With DFT (r2SCAN), we obtain for Ni3MoF12 (No. 139) a magnetic moment per atom of 0.12 μB/atom.

Experiment gives FeB (Pnma) a saturation moment per atom of 0.56 μB (extrapolated to 0 K). Calculations on beta-FeB (No. 62) (magnetic moments reversed on every other (010) plane) with DFT (r2SCAN) yield a magnetic moment per atom of 0.00 μB/atom.

Calculations on Mn5Pt2Pd3 (No. 10) (+3.6% biaxial strain parallel to (010)) with DFT (PBE) yield a magnetic moment per atom of 2.22 μB/atom.

Calculations on RbCoGaF6 (No. 74) with PBE+U yield a magnetic moment per atom of 0.00 μB/atom.